compound & space group & system & method & ideal shear strength of the (001) planes along a [GPa] & shear strain at the peak stress [%] \\
\hline
Au3Ti4N3 & R-3m & plane: (0 0 1), along: 1 0 0 & r2SCAN meta-GGA & 2.3 & 5 \\